Au4Pd3Hf2 (space group C2/m), uniaxial strain ∥ [010]: +2.4% / r2SCAN / cell parameter a 9.272 Å / unit cell dimension b 4.093 Å / unit-cell edge length c 8.632 Å / ρ_calc 15.90 g cm⁻³ / mean NN distance 2.810 Å / shortest Pd–neighbor distance in the first coordination shell 2.771 Å
ordered LaNiSn0.5Si0.5As (space group P4mm), biaxially strained by -1% in the (001) plane / r2SCAN / cell parameter a 4.166 Å / unit-cell edge length c 9.880 Å / ρ_calc 6.700 g cm⁻³ / mean NN distance 2.567 Å / shortest Sn–neighbor distance in the first coordination shell 2.507 Å / maximum first-shell bond length around tin 2.647 Å